Computed values

- PtPdSr2P2 (Imm2, no. 44): PBEsol, at 300 K with vibrations atomic volume at 300 K with phonon contributions (PBEsol) 21.21 Å³ per atom